DFT results

DFT-PBEsol gives anion-initiated InP on InAs under −1% strain a size of the barrier's strain of 2.52 %.

DFT-PBE predicts that CsPa3As4 (space group R-3m) has a net moment of 0.00 μB/atom.

DFT (r2SCAN) predicts that Ra2Sc2O5 (space group P4/mmm, No. 123) has a volume of 16.4 Å³/atom.

r²SCAN+rVV10 gives LiBaHTe (space group P3m1, No. 156) a volume of 23.4 Å³/atom.